PBE predicts that ordered Ba0.5Sr0.5Bi2O6 [P2/m] has an average Bi-site bond length (6 nearest neighbors) of 2.148 Å.
PBEsol predicts that Sn2Bi2SeTe4 [Cm] has an average Bi-site bond length (6 nearest neighbors) of 3.089 Å.
PBEsol predicts that Ge2Bi2Se2Te3 [Cm] has an average Bi-site bond length (6 nearest neighbors) of 3.035 Å.
r²SCAN gives Ta3BiN4O4 [Cm] an average Bi-site bond length (6 nearest neighbors) of 2.202 Å.